Computed values

We ran DFT (LDA) on rutile-phase TiO<sub>2</sub> containing 1 Ta in place of Ti and 1 N in place of O per 16 formula units (lowest arrangement found, stress-free, space group Cm, the ideal rutile cell's axes a ≤ b) (remark: the same calculation in PBEsol on the r2SCAN+rVV10 structure missed its lab check) and found that its aa component of the electronic dielectric tensor is 7.46, its electronic dielectric constant ε<sub>∞</sub> along b is 7.46 and its clamped-ion dielectric constant in the c direction is 8.83.

We ran rev-vdW-DF2 on r2SCAN+rVV10 geometries on one H2O molecule in a-SiO<sub>2</sub> (remark: the same calculation in r2SCAN+rVV10 missed its lab check on average over such films; a learned potential made the glass; in some cells what the saddle joins is unconfirmed, or the barrier is only a lower bound for its path, or the gas only turns or shifts at the saddle, or one of the path's saddles is unconfirmed, so the barrier may be too low, or the top is approximate, as no saddle converged, or a lower path may be missing) and found that its 5-cell median of the bottleneck energy on the easiest permeation path through the glass, relative to the permeant in vacuum is 0.22 eV and its activation energy for diffusion, from the most stable site to the top of the easiest path through the glass (median of 5 cells) is 0.63 eV.

When the V_O-2H complex in a-InGaZnO<sub>4</sub> is calculated with HSE06 (relaxed in HSE06) (remark: a learned potential made the glass; not checked against measurements), the std. dev. of ΔE<sub>r</sub> per H over sites, vacancy filled from H<sub>2</sub> gas, charge 0 when empty and 0 when filled, Fermi level at the conduction band minimum is 0.17 eV and the std. dev. of ΔE<sub>r</sub> per H over sites, vacancy filled from H<sub>2</sub> gas, charge +2 when empty and 0 when filled, Fermi level at the conduction band minimum is 0.23 eV.

We ran DFT-HSE06 on Al<sub>i</sub> in sinoite (disilicon dinitride oxide) (with the pure elements as reservoirs) (remark: a lower state may be missing; not checked against measurements) and found that its formation energy ΔE<sub>f</sub> with the Fermi level at the center of the bandgap is 3.93 eV, its energetically most favorable charge state, Fermi level halfway between VBM and CBM is 1 e, its formation energy at the VBM for charge state +3 is -3.90 eV, its formation energy at the VBM for charge state +2 is -1.83 eV, its formation energy at the VBM for charge state +1 is 0.63 eV and its formation energy at the VBM for charge state -2 is 14.43 eV.

When the etch step (*Ge)2(*SiCl)GeCl + Cl2(g) → (*Ge)2GeCl2 + *SiCl2 (Cl2 breaking the Ge-Si dimer bond) on Si<sub>0.5</sub>Ge<sub>0.5</sub>(100)-(2×1):Cl (one Cl per dimer atom) (at the Ge that starts bonded to Cl at 2.16, Ge at 2.44, Ge at 2.45 and Si at 2.47 Å, whose 2.47 Å bond breaks, 1.22 nm² cell) is calculated with HSE06-D3(BJ)//r2SCAN+rVV10 (remark: r2SCAN+rVV10 missed its lab check on barriers; a lower path may exist; a state is metallic, and so sensitive to the k-mesh; its electronic state is in doubt; one random arrangement of the alloy), the E<sub>act</sub> (adsorbed reactants → TS) is 1.66 eV, the barrier height relative to the separated reactants is 1.46 eV, the energy barrier for the reverse reaction is 3.08 eV and the overall E<sub>a</sub> (max. rise from any state to a later state) is 1.66 eV.

We ran r2SCAN-D4//ωB97X-D3(BJ) on the protonolysis reaction NbCl<sub>5</sub> + CH<sub>3</sub>CH(CH<sub>3</sub>)OH → Nb(CH<sub>3</sub>CH(CH<sub>3</sub>)O)Cl<sub>4</sub> + HCl in the gas phase (remark: the same calculation in ωB97M-V missed its lab check on transition metals' reaction enthalpies) and found that its heat of reaction ΔH at 298 K is -40.5 kJ mol⁻¹.

When H/Ni(110) with 1.5 H atoms nm⁻² adsorbed on the originally clean surface (0.68 nm² cell) is calculated with r2SCAN+rVV10 (remark: from a provisional projection; its electronic state is in doubt), the arithmetic mean of the H-Ni ICOHP over added H atoms bonded to 3 Ni is -1.44 eV and the ICOBI_avg (H–Ni) for added H with 3 H–Ni bonds is 0.20.

When CuAl (space group C2/m) (0.2 at.% excess Al, cell with β = 125°) is calculated with PBEsol + dilute-defect thermodynamics (remark: the same calculation in r2SCAN missed its lab check on diffusion in compounds; a lower path may exist), the effective activation energy for diffusion along c via the Al antisite-vacancy pair at 300 °C (formation + migration) is 1.37 eV and the effective activation energy for diffusion along c via the Cu antisite-vacancy pair at 300 °C (formation + migration) is 3.78 eV.

When B at the coincidence interface of Ir(111) with β-Si3N4(0001) (substituting for Ir 0.2 Å from the interface plane, one solute atom per 1.60 nm², matched at 25:3 surface cells, rotated by 30°, Si3N4 strained by 3.2% and 3.2%) is calculated with DFT-r2SCAN (remark: not checked against measurements; an idealized interface, with no sites tried inside the Si3N4; the solute relaxes over 1 Å off that site), the energy change on moving the solute from an interstitial site in bulk Ir to the segregation site is -1.43 eV.

When NbNiB (space group Cmcm) (r2SCAN structure, axes c < a < b) is calculated with r2SCAN + Boltzmann transport with a constant relaxation time (remark: this method missed its lab check on Hall coefficients for a constant mean free path; the mean Hall coefficient's sign depends on the scattering that is assumed; so anisotropic that a polycrystal's value can lie far from the mean), the low-field ordinary Hall constant at 295 K for a field applied along the a direction (positive if hole-like) is -0.381 ×10⁻¹⁰ m³/C, the ordinary low-field Hall coefficient R<sub>H</sub> for B ∥ b at 295 K (negative for electrons) is -1.27 ×10⁻¹⁰ m³/C, the low-field ordinary Hall coeff. (295 K, B ∥ c, n-type negative) is -1.37 ×10⁻¹⁰ m³/C and the direction-averaged initial slope dρ_H/dB of the ordinary Hall resistivity at 295 K (negative if electron-like) is -1.01 ×10⁻¹⁰ m³/C.

When an N atom (bonded to N, and to Ru of the surface) of intact adsorbed N2 on (2×2)-O/Ru(0001) (0.25 ML, hcp hollow) (coverage 0.99 per nm²) is calculated with RPBE ΔSCF on r2SCAN+rVV10 geometries (remark: not checked against measurements), the N 1s BE shift vs. N bound to N in N<sub>2</sub>(g), with the adsorbate-free surface's work function added is -4.57 eV.

We ran ωB97M-V with measured sublimation enthalpies and rev-vdW-DF2's formation energy of the solid on the reaction NiCp(NO)(g) + 2 SiH3N(CH3)2(g) → NiSi2(s) + CpH(g) + 2 CH3NCH2(g) + 7/2 H2(g) + NO(g) (remark: this method missed its lab check) and found that its heat of reaction at 298 K (ΔH) is 0.93 eV.

We ran DFT-HSE06 on a single Ni atom adsorbed on a suspended h-BN monolayer (remark: such values missed their lab check) and found that its (0/+) thermodynamic transition level above the valence band edge is 1.72 eV, its (+1/0) charge transition level relative to the vacuum level is -4.85 eV, its (−/0) thermodynamic transition level above the valence band edge is 4.77 eV and its (0/-1) charge transition level relative to the vacuum level is -1.80 eV.

When the 180° domain wall on (21-30) in wurtzite AlP (an IDB* with a kink every 2½ cells, whose step moves those kinks, at -3% biaxial strain across the polar axis) is calculated with DFT-r2SCAN (remark: not checked against measurements), the domain wall energy per unit area is 281.8 mJ/m², the E<sub>a</sub> for one-step motion of the whole domain wall, per unit area is 195.5 mJ/m² and the difference in polarization between the domains on either side of the wall is 197.1 μC/cm2.

We ran scalar-relativistic Hartree-Fock on an isolated pair of neutral Na and In atoms (lowest electronic state found, classical scattering by the repulsive part of the potential, by centre-of-mass energy) (remark: not checked against measurements) and found that its MTCS at 100 eV is 3.62 Å², its MTCS at 300 eV is 2.16 Å², its MTCS at 1000 eV is 1.05 Å² and its MTCS at 3000 eV is 0.497 Å².

We ran optB88-vdW//r2SCAN+rVV10 on the reaction SiMe3(NMe2) → SiMe3* + NMe2* (SiMe3(NMe2) = (dimethylamino)trimethylsilane) on amorphous Al<sub>2</sub>O<sub>3</sub> with a surface F density of 7.2 nm⁻² (1.11 nm² cell) (remark: r2SCAN+rVV10 missed its lab check on barriers; one patch of a glass that a learned potential made; the slab has a lower form) and found that its surface reaction barrier starting from the adsorbed state is 2.17 eV and its TS energy relative to separated reactants is 0.14 eV.

We ran HSE06 on r2SCAN geometries on Ga-doped 3C-SiC (F-43m, 7.6×10²⁰ cm⁻³, 1.56% of Si sites substituted) (periodic array of neutral dopants, at the undoped r2SCAN lattice, no spin-orbit coupling) (remark: not checked against measurements) and found that its calculated undoped host band gap is 2.223 eV.

We ran transition-state theory on r2SCAN+rVV10 on the reaction P(SiH3)3(g) + Cl* → P(SiH3)2* + SiH3Cl(g) (exchange with a surface group; the two bonds swap partners) at a surface Si atom on Cl:Si(111) surface (1.15 nm² cell) (remark: not checked against measurements) and found that its log10(k/s⁻¹) from the adsorbed state at 800 °C is -6.1 and its log10(k/s⁻¹) from the adsorbed state at 1000 °C is -3.8.

When gadolinium-doped tetragonal Hf<sub>0.5</sub>Zr<sub>0.5</sub>O<sub>2</sub> (space group P42/nmc) with Gd on 12.5% of its cation sites and compensating vacancies on 3.12% of its O sites (clamped to the polar phase's (111) plane at 0% biaxial strain, in its own lowest orientation, one quasi-random Hf14Zr14Gd4O62 cell) is calculated with r2SCAN+rVV10 (remark: the tetragonal cell is distorted, and is tetragonal only on average; nearer to cubic than to tetragonal), the mean net Bader charge of Gd is 2.22 e, the mean net Bader charge of Hf is 2.73 e, the mean net Bader charge of Zr is 2.69 e and the mean net Bader charge of O is -1.37 e.

When the gas-phase dissociative ionization e⁻ + AlMe(OH)2 → Al(OH)2 + CH3⁺ + 2 e⁻ is calculated with r2SCAN-D4//ωB97X-D3(BJ) (remark: not checked against measurements), the thermochemical threshold at 0 K is 13.45 eV.

When Au3Cd (space group Pm-3m) (averaged over orientations, single crystal with fully diffuse surfaces) is calculated with r2SCAN + a Boltzmann size-effect model (remark: not checked against measurements; its bulk resistivity comes from a calculation that missed its lab check), the 295 K resistivity of a 5 nm-thick film is 14.3 μΩ cm, the 295 K resistivity of a 10 nm-thick film is 10.4 μΩ cm, the 295 K resistivity of a 20 nm-thick film is 8.29 μΩ cm and the 295 K resistivity of a 50 nm-thick film is 6.99 μΩ cm.

We ran ωB97X-D3(BJ) on gaseous IrH(PF3) (name: hydrido(trifluorophosphine)iridium) and found that its Ir–H separation is 1.538 Å, its Ir–P separation is 2.041 Å and its bond angle ∠(H–Ir–P) is 85 °.

We ran RPBE//rev-vdW-DF2 on the dissociation of adsorbed CH<sub>3</sub>C(CH)O into adsorbed CH<sub>3</sub>C(C)O and H on Co(0001) and found that its E<sub>a</sub> from the adsorbed reactant is 0.64 eV.

When few-layer MoS<sub>2</sub> with 4 layers stacked as AbA–CaC–AbA–BcB (sites lettered from the bottom, anions in capitals) is calculated with DFT (LDA) (remark: not checked against measurements), the separation of the closest atomic planes of layers 1 and 2 (numbered bottom to top) is 2.893 Å, the separation of the closest atomic planes of layers 2 and 3 (numbered bottom to top) is 2.898 Å and the separation of the closest atomic planes of layers 3 and 4 (numbered bottom to top) is 2.891 Å.

When Fe_W + H adatom pair in a suspended 2H-WS<sub>2</sub> monolayer is calculated with r2SCAN+rVV10, the ground-state charge for electron chemical potential at midgap is 0.00 e.

We ran HSE06 ΔSCF on r2SCAN+rVV10 geometries on a Hf atom (bonded to 4 O) of gaseous tetraisopropoxohafnium (Hf(OiPr)4) (isolated molecule) (remark: its lab check passed, but lacked some of these elements; its calibration, in a metal, may not carry over; less sure for a transition metal in a compound) and found that its Hf 4f7/2 core ionization energy (vacuum-level reference, calibrated using one measured peak) is 21.23 eV.

We ran scalar-relativistic MP2 on an isolated pair of neutral Li and Ti atoms (lowest electronic state found, head-on collision, by centre-of-mass energy) (remark: not checked against measurements) and found that its apsis of the collision at 1 eV is 1.905 Å, its apsis of the collision at 3 eV is 1.536 Å, its apsis of the collision at 10 eV is 1.158 Å, its apsis of the collision at 30 eV is 0.900 Å, its apsis of the collision at 100 eV is 0.629 Å and its apsis of the collision at 300 eV is 0.4179 Å.

When Ta<sub>i</sub> in wurtzite indium nitride (space group P6<sub>3</sub>mc) (with chemical potentials relative to the elements of -3.05 eV for Ta) is calculated with r2SCAN with HSE06 band edges + a hydrogenic model with r2SCAN's band mass (remark: an unsure finite-size correction; a lower state may be missing; not checked against measurements), the formation energy at the VBM for charge state +4 is 0.63 eV, the formation energy at the VBM for charge state +3 is 1.22 eV, the formation energy at the VBM for charge state +2 is 1.85 eV, the formation energy at the VBM for charge state +1 is 2.50 eV and the formation energy at the VBM for charge state 0 is 3.18 eV.

We ran CCSD(T)//ωB97X-D3(BJ) on gaseous IrO2I (name: iododioxoiridium) (remark: not checked against measurements) and found that its vertical ionization energy is 9.61 eV, its adiabatic IP is 9.63 eV and its adiabatic electron affinity (AEA) is 2.42 eV.

We ran r2SCAN-D4/SMD//B3LYP-D4 on the breaking of the Si-N bond by OH⁻(aq) in SiN_x modeled as the cluster SiF<sub>3</sub>-N(SiH<sub>3</sub>)<sub>2</sub> (3 further explicit waters, etchant at 1 mol/L, associative path) (remark: this method missed its lab check; ωB97M-V's Si-N barriers are far below those from measured etch rates) and found that its Gibbs energy of activation at 25 °C taken as the largest increase from the reactants or any preceding minimum is 71.2 kJ mol⁻¹ and its base-10 logarithm of the per-bond Eyring rate in s⁻¹ at 25 °C and an etchant concentration of 1 mol L⁻¹ is 0.3.

We ran B3LYP-D4/C-PCM with no outer waters on the aqueous species TiO(C<sub>2</sub>H<sub>3</sub>O<sub>2</sub>)(OH)<sub>2</sub>(H<sub>2</sub>O)<sub>2</sub>⁻ (distorted octahedral, singlet, ligand bound by 1 carboxyl O; ligand, in any protonation state: acetate) and found that its Ti–O_carboxyl bond distance is 2.114 Å, its length of the terminal Ti–oxo bond is 1.667 Å, its length of the shortest Ti–OH bond is 1.912 Å, its max. titanium–hydroxide bond length r(Ti–OH) is 1.919 Å, its shortest Ti–O(aqua) bond length is 2.245 Å and its Ti–H2O bond length (max) is 2.561 Å.

When Au<sub>Co</sub> in B20 cobalt monosilicide (space group P2<sub>1</sub>3) is calculated with DFT-PBEsol (remark: not checked against measurements), the relaxation volume ΔV<sub>rel</sub> is 9.3 Å³, the rate of change of formation energy with (001) in-plane biaxial tensile strain is -171 meV/% and the strain derivative of the defect formation energy under uniaxial tension along [100] is -61 meV/%.